Simulation summary

When the gas-phase dissociative electron attachment e⁻ + SiCp → Si⁻ + Cp is calculated with CCSD(T)//ωB97X-D3(BJ) (remark: not checked against measurements), the 0 K thermochemical threshold energy is 1.59 eV.
We ran ωB97M-V//ωB97X-D3(BJ) on the gas-phase dissociative ionization e⁻ + Rh(MeCp)2 → Rh(MeCp)⁺ + MeCp + 2 e⁻ (remark: not checked against measurements) and found that its 0 K thermochemical threshold energy is 10.03 eV.